pyrite-type PdAs2 by LDA → average DOS within approximately ±0.4 eV of the Fermi level 0.215 states/eV per atom
ordered Hf0.25Zr0.75N [Imm2, orthorhombic], neutral V(Hf) defect, simulation box of 32 atoms by PBEsol → average DOS within approximately ±0.4 eV of the Fermi level 0.270 states/eV per atom
PdGa5 [I4/mcm, tetragonal], Zn(Ga) defect (2-fold site), 1-in-20 replacement by PBEsol → average DOS within approximately ±0.4 eV of the Fermi level 0.261 states/eV per atom
TiTaC2 [R-3m], V substituting for Ta, 1 in 8 by PBEsol → average DOS within approximately ±0.4 eV of the Fermi level 0.309 states/eV per atom